First-principles data

compound & space group & case & method & remark & result \\
\hline
Zr$_{3}$HfN$_{4}$ & P$\bar{6}$m2, no. 187 & neutral vacancy on the N sublattice (next to 6 Zr), 32-atom supercell & r2SCAN meta-GGA & - & density of states within about 0.4 eV of the Fermi level 0.299 states/eV per atom \\
Zr6PtPd & Pm-3 & - & HSE06 hybrid DFT & - & density of states within about 0.4 eV of the Fermi level 0.807 states/eV per atom \\
Ti$_{5}$Si$_{4}$ & P4$_{1}$2$_{1}$2, no. 92 & Zr-for-Ti substitution (14-fold site), 1 in every 20 substituted & DFT (PBEsol) & - & substitution energy 0.51 eV \\
Zn$_{4}$Ag$_{4}$Ba(0 0 1) surface & I4/m, no. 87 & 9.1 Å slab & DFT (PBEsol) & - & surface energy 0.91 J/m2 \\
C15 Cr$_{2}$Nb & Fd$\bar{3}$m, no. 227 & Ta-for-Cr substitution, 1 in every 16 substituted & vdW-DF-cx & - & density of states within about 0.4 eV of the Fermi level 1.064 states/eV per atom \\
Co2MoSi3 & R3m & - & optB86b-vdW & doubtful: the gap is so narrow that the bands may be inverted & hole mass (harmonic mean over directions) 0.941 m_e \\
SrAg2GaSn & Imm2 & (010) surface, 9.0 Å film & DFT-LDA & - & calculated band gap 0.00 eV \\
VZrSe$_{4}$(0 0 1) surface & P2$_{1}$, no. 4 & 13.1 Å slab & optB88-vdW & - & calculated band gap 0.00 eV \\
SrGeOSe2 & P212121 & (100) surface, 7.0 Å film & SevenNet-l3i5+D3(BJ) (machine-learned potential) & - & surface energy 0.54 J/m2 \\
GaIn$_{3}$Al$_{2}$N$_{2}$As$_{4}$ & Cm, no. 8 & - & r2SCAN meta-GGA & - & mean distance from In to its nearest neighbour 2.327 Å; mean distance from Al to its nearest neighbour 2.058 Å \\
CsLi2Sb & Pmmn & (100) surface, 14.3 Å film & DFT-LDA & - & electron affinity 2.23 eV \\
Si$_{8}$CGe$_{7}$ & Pm, no. 6 & Al-for-Si substitution (site 3 of 8), 1 in every 16 substituted & DFT (PBEsol) & - & substitution energy 0.76 eV \\
GaNiRuMg(1 1 0) surface & F$\bar{4}$3m, no. 216 & 10.5 Å slab & r2SCAN meta-GGA & doubtful & density of states within about 0.2 eV of the Fermi level 0.608 states/eV per atom \\
Li$_{3}$K$_{2}$I$_{5}$ & C2/m, no. 12 & Mg-for-Li substitution (4-fold site), 1 in every 9 substituted & r2SCAN meta-GGA & - & net spin moment of the cell 1 μB; largest spin moment on one atom 0.385 μB \\
Zn$_{4}$CdMg$_{3}$O$_{8}$ & P3m1, no. 156 & neutral vacancy on the Mg sublattice (site 1 of 3), 48-atom supercell & DFT (PBEsol) & doubtful: the moment doesn't fit the electron count, so bands are partly filled on this k-mesh & calculated widest gap near the Fermi level 1.118 eV; calculated gap between filled and empty levels 0.000 eV \\
Y4AsSe3 & Pm-3m & neutral As interstitial, 32-atom cell & DFT (PBEsol) & - & density of states within about 0.4 eV of the Fermi level 0.372 states/eV per atom \\
BiTl$_{5}$Se$_{4}$(1 1 0) surface & C2/m, no. 12 & 8.3 Å slab & DFT (PBEsol) & - & ionization energy 4.62 eV \\
Hg$_{2}$CdTe$_{3}$ & Pmm2, no. 25 & Se-for-Te substitution (site 2 of 4), 1 in every 12 substituted & HISS+SOC & - & calculated widest gap near the Fermi level 0.412 eV; calculated gap between filled and empty levels 0.412 eV \\
Bi$_{2}$Sc$_{2}$Sb$_{2}$Te$_{9}$ & Cm, no. 8 & freestanding sheet, 2 ML & HSE03 & - & electron affinity 4.10 eV \\
Mn2IrCo2NiGa2 & P-4m2 & Cu substituting for Co (site 1 of 2), 1 in 8 & r2SCAN+rVV10 & - & density of states within about 0.4 eV of the Fermi level 0.399 states/eV per atom; spin polarisation near the Fermi level 22.94 %; net spin moment of the cell 37.86 μB; largest spin moment on one atom 3.489 μB \\
Zn$_{2}$Pt$_{2}$Ti & C2/m, no. 12 & - & vdW-DF-C09 & - & density of states within about 0.2 eV of the Fermi level 0.559 states/eV per atom \\
GeAs$_{2}$ & - & neutral vacancy on the Ge sublattice (site 2 of 2) in a sheet, 48-atom supercell & HSE06 hybrid DFT & - & ionization energy 5.57 eV \\
Y6PSb5 & C2/m & - & PET-OMat-S (machine-learned potential) & - & shear modulus (Hill average) 34.81 GPa; Young's modulus (Hill average) 87.60 GPa; highest zone-centre vibration of the computed cell 226.4 cm⁻¹; Poisson's ratio (Hill average) 0.258; longitudinal speed of sound in a polycrystal 4.338 km/s; transverse speed of sound in a polycrystal 2.477 km/s \\
Ni3In2 & P63/mmc & - & vdW-DF3-opt1 & - & density of states within about 0.4 eV of the Fermi level 0.603 states/eV per atom \\